DFT results

## Y5HfN6 (C2/m)
optB86b-vdW results
near-Fermi-level density of states (DOS, window half-width ≈ 0.4 eV): 0.125 states/eV per atom

## Ne (Im-3m, cubic), +3% biaxial strain in the (001) plane
LDA results
remark: doubtful
hole conductivity effective mass (directional harmonic mean): 3.806 m_0

## Fe5CoPd3Pt (Pmm2)
r2SCAN results
near-Fermi-level density of states (DOS, window half-width ≈ 0.2 eV): 0.699 states/eV per atom
spin polarisation near the Fermi level: -65.05 %
maximum local spin moment: 3.311 Bohr magnetons

## Ta6W5Al (Immm)
HISS results
near-Fermi-level density of states (DOS, window half-width ≈ 0.4 eV): 0.582 states/eV per atom

## VNi<sub>2</sub>AgS<sub>4</sub> (P-42m, tetragonal), -1% biaxial strain in the (001) plane
HSE06 results
remark: doubtful
theoretical E<sub>gap</sub>: 0.95 eV

## V<sub>7</sub>Si (I4/mmm, tetragonal)
mTASK results
theoretical E<sub>gap</sub>: 0.00 eV

## HgCu<sub>2</sub>SiSeTe<sub>3</sub> (Cc, monoclinic)
PET-MAD-S 1.6 (machine-learned potential) results
average volume per atom: 27.0 Å³/atom

## Pt<sub>2</sub>CrV (P4/mmm, tetragonal)
PBEsol results
remark: doubtful: the run may have ended in a false, metastable or unconverged electronic or spin state
near-Fermi-level density of states (DOS, window half-width ≈ 0.4 eV): 1.049 states/eV per atom
maximum local spin moment: 0.000 Bohr magnetons
spin polarisation near the Fermi level: 16.42 %

## NbMoCu2Al4 (C2)
BEEF-vdW results
average volume per atom: 15.0 Å³/atom

## GaIn<sub>6</sub>AsP<sub>2</sub>Sb<sub>4</sub> (Cm, monoclinic)
PBEsol results
average volume per atom: 29.9 Å³/atom

## V<sub>2</sub>NiCoSb<sub>4</sub> (P-3m1, trigonal), +1.5% biaxial strain in the (0001) plane
PET-OMAD-S (machine-learned potential) results
strain energy E<sub>s</sub>: 3.743 meV/atom
⟨σ<sub>∥</sub>⟩ (tension positive): 2.253 GPa

## Al<sub>6</sub>CuCo<sub>3</sub> (P3m1, trigonal)
PBEsol results
average volume per atom: 13.7 Å³/atom

## Zr2PtNiSi4 (Pm)
r2SCAN results
average volume per atom: 15.9 Å³/atom

## Ga<sub>4</sub>AgNiPt<sub>2</sub> (Pm, monoclinic)
HSE06 results
near-Fermi-level density of states (DOS, window half-width ≈ 0.2 eV): 0.226 states/eV per atom

## Ni<sub>2</sub>RuTi<sub>2</sub>Si<sub>5</sub> (I4mm, tetragonal), I4mm order with 69% unlike pairs
r2SCAN results
E<sub>form</sub>: -0.41 eV atom⁻¹

## Pd<sub>4</sub>MgO<sub>8</sub> (R-3m, rhombohedral)
PBEsol+DMFT results
long-time d-shell moment in the paramagnet (maximum over sites): 1.691 Bohr magnetons
highest instantaneous on-site magnetic moment of the d electrons: 1.770 Bohr magnetons